Simulation summary

r2SCAN+rVV10 run on SiO2(101) (α-cristobalite, 4.9 single silanols/nm²), band of the Si-O stretch of O bonded to Hf and Si (mixed with the Hf-O stretch of O bonded to Hf and Si; one mode per cell) at the reacting site before the step O-HfCl3* + MeOH → O-HfCl2(OMe)* + HCl (earlier: HfCl4 binds at O-H and loses Cl as HCl), cell covering 1.6 square nanometres (remark: not checked against measurements) finished: infrared band strength per cell for out-of-plane polarisation = 340 km/mol